Calculated properties

DFT-PBEsol gives a single Co adatom on Mo(110) with Cu in a quarter of its top layer (remark: the same calculation in r2SCAN+rVV10 missed its lab check on metal adatoms; functionals disagree on its spin; the added element's arrangement is assumed) an energy of adsorption from the free atom (negative for stable adsorption) of -5.102 eV.
DD-r²SCAN predicts that a S-for-N substitution neighboring a Fe-for-Ga substitution in wurtzite GaN (P6_3mc) (energetically preferred configuration in each charge state) (remark: not checked against measurements) has a (+/0) CTL above the VBM of 2.22 eV, a shift per unit pressure of the (+1/0) defect level measured from the valence band edge, E_T − E_V of 4 meV/GPa and a pressure derivative of the (+1/0) level depth below the conduction-band minimum of 34 meV/GPa.
RPBE//r²SCAN+rVV10 predicts that the reaction Mn* + Cl* + Hacnac(g) → Mn(acnac)* + HCl(g) (acnac = 4-iminopent-2-en-2-olate) at a top Mn atom (originally bonded to 5 Cl) on MnCl2(10-14) (lateral cell area of 1.58 nm²) (remark: not checked against measurements) has a reaction energy ΔE for taking up the ligand of 0.84 eV.
r²SCAN with semicore states gives an O atom (bonded to 1 In and 2 Zn at 1.88 to 2.06 Å) in amorphous In-Ga-Zn oxide (In:Ga:Zn = 2:1:3) (defect-free, quenched sample 3) (remark: such values missed their lab check; a learned potential made the glass) a nuclear quadrupole coupling constant C_Q of ¹⁷O of 5.20 MHz.
r²SCAN+rVV10 predicts that one Zn atom on free-standing monolayer 1H-WSe2 with a vacancy of one W and all its six Se neighbours (remark: not checked against measurements; the empty opening is metastable; the atom falls into the opening, which then holds it; leaving the opening costs more) has a trans-sheet penetration energy barrier measured from the as-landed position of 0.00 eV.
r²SCAN molecular dynamics gives the recoil ejection of F from the surface of hydrogen-terminated silicon (110) surface (one H per topmost atom) after replacing 2.4 hydrogen atoms per square nanometer with fluorine (7.028 eV F recoil perpendicular to and away from the surface, outermost site, 1 F–Si surface bond, cell area 1.25 nm², 0 K, one run) a magnetization integrated over the atomic spheres of the F at 6.6 fs of 0.00 μ_B, a magnetization integrated over the atomic spheres of the F at 14.26 fs of 0.00 μ_B, a magnetization integrated over the atomic spheres of the F at 23.14 fs of 0.00 μ_B, a magnetization integrated over the atomic spheres of the F at 33.64 fs of 0.38 μ_B, a magnetization integrated over the atomic spheres of the F at 47.14 fs of 0.48 μ_B and a magnetization integrated over the atomic spheres of the F at 62.14 fs of 0.53 μ_B.
DFT-r2SCAN gives a C-for-O substitution in rutile SnO2 (M_tot = 1 μ_B at q = +5, M_tot = 0 μ_B at q = +4, metastable state at q = +4) (remark: it has rearranged away from the named sites; one charge is never the lowest (negative U); the same atoms are lower as another defect; an unsure charge correction; from an extrapolated curve; such values missed their lab check) a reorganisation energy λ for q = +4, starting at the q = +5 equilibrium geometry of 0.61 eV and a Huang-Rhys parameter for charge state +4, from the relaxed geometry of charge state +5 of 24.
PBEsol ΔSCF on r²SCAN+rVV10 geometries predicts that an Al atom (bonded to O and 2 C, and to O of the surface) of intact adsorbed AlMe2(OiPr) on hydroxylated monoclinic ZrO2(-111), with 4.5 bridging OH per nm² (coverage 0.75 per nm²) (remark: its lab check passed, but had no case like this; its calibration, in a metal, may not carry over; a bond of the surface opens) has an Al 2p3/2 BE (vs. E_vac of the adsorbate-free surface, one-point calibration to experiment) of 77.72 eV.
ωB97M-V//ωB97X-D3(BJ) predicts that the homogeneous gas-phase protolytic reaction between W(CH3O)2Br3 and CH3OH producing W(CH3O)3Br2 and HBr (remark: this method missed its lab check on activation energies; the saddle lies below the separated products; strong spin-orbit coupling is left out) has an activation enthalpy ΔH‡ at 298 K for the doublet pathway from isolated reactants of -10.0 kJ mol⁻¹.
binary-encounter-Bethe (BEB) theory on G0W0 levels//ωB97X-D3(BJ) predicts that gaseous Y(OAc)3 (name: tris(acetato)yttrium) (remark: not checked against measurements) has a maximum total electron ionization cross section σ_max of 27.1 Å² and a position of the maximum in the electron ionisation cross-section of 88 eV.
r²SCAN on HSE06 geometries predicts that a Sn-for-Si substitution neighboring an As-for-Si substitution in alpha-quartz SiO2 (charge 0, spin 1/2, about C1 symmetry, nucleus: O with 1 As at 1.74 Å and 1 Sn at 1.93 Å, 1.74 Å from the atom with the most spin) (remark: this charge is never the stable one; in a test radical the isotropic part was over 25% off the all-electron value) has an isotropic ¹⁷O HFCC of -14.2 MHz and an anisotropic ¹⁷O hyperfine coupling constant b (A∥ = a + 2b) of -5.52 MHz.
r²SCAN-D4/SMD//B3LYP-D4 predicts that peracetic acid oxidation of the Si-H bond of SiH2(OH)-H in water (3 additional explicit water molecules, 1 M etchant, stepwise oxidation) (remark: this method missed its lab check; the change with temperature is unreliable) has a common logarithm of the transition-state theory (TST) rate per bond per second in 1 molar etchant at 80 °C of 3.6.